When the (100) surface of TlPrMo2O8 (P4/nnc) (ending in 2 O over 2 O and TlPrMo2) is calculated with DFT (r2SCAN), the surface energy is 0.43 J/m². We ran r²SCAN+rVV10 on a self-trapped hole (STH) in TeOF2 (P2_1) and found that its self-trapping energy is 1.34 eV, its energy level above the valence band maximum is 3.05 eV, its structural distortion energy ΔE_dist is 1.71 eV and its barrier height for site-to-site hopping is 0.80 eV. We ran hybrid DFT (HSE06) on the (001) surface of Ca2PtRhO6 (C2/m) (ending in CaO over O, from the bulk band edges) and found that its CBM depth below vacuum is 2.86 eV. We ran r²SCAN+rVV10 with HSE06 band edges on N on O's site in WO2Cl2 (Pmc21) (site 2a at 0 0.49 0.48, in equilibrium with the phases into which the crystal would decompose) (remark: further charges may be stable) and found that its E_form (EF at midgap) is 2.98 eV.